Computed values

interstitial H in amorphous InGaZnO4 of low density (4.75 g/cm³), 168-atom sample no. 7, Fermi level at the conduction band minimum, against ½H2 | HISS (remark: a learned potential made the glass; the activation energy is too high, to judge by measurements) | combined formation (lowest) and long-range migration energy, E_f + E_b, in the +1 charge state 0.74 eV